[r2SCAN+rVV10] wurtzite GaN with 12.5% Ca and 12.5% Zr on the cation sublattice, unstressed, one Ga₃₆Ca₆Zr₆N₄₈ SQS, uniform polarity inversion across the flat-layer hexagonal state: volume per cation site (TS) = 24.17 Å3, c/a ratio in the transition-state geometry = 1.362, computed VBM–CBM gap (at the transition state) = 1.53 eV
[one-shot HSE06 on r2SCAN+rVV10 orbitals and geometries] m-HfO₂ (1̄01) slab in vacuum (P21/c, 8 cation layers), with 1 adsorbed NH₃ per face in a 35 Å² surface unit cell (remark: not checked against measurements; sensitive to the arrangement of H): ΔIP vs. bare film (bulk VBM reference, mean of both surfaces) = -1.05 eV
[r2SCAN + harmonic transition-state theory] near-interface oxygen vacancy in the Al₂O₃/Ga-terminated GaAs(001) stack, 2.5 Å into the amorphous Al2O3 from interface 1, the upper cation-terminated (001) face of GaAs against Al2O3, total charge +1, reaction: H in the O vacancy → the vacancy + H on a nearby anion (remark: one path at one site in one model; may include a change elsewhere in the stack; only H's modes are counted; no tunnelling; not checked against measurements): KIE (k_H/k_D) of the forward reaction at 125 °C = 2.0, KIE (k_H/k_D) of the forward reaction at 400 °C = 1.7
[r2SCAN on PBEsol geometries] W in Im-3m, Nb on W's site at the 1/2⟨111⟩ screw dislocation, Burgers vector 1/2⟨111⟩, line along ⟨111⟩, one defect per 8.2 Å of line (remark: this method missed its lab check; only the best place tried, as it's hardly bound or is repelled): segregation energy to the dislocation, sign chosen so that positive means attraction = 0.03 eV